{"formula": "Sr3Mg2O5", "sg": "#71", "xc": "r²SCAN", "energy of formation [eV per atom]": -2.73}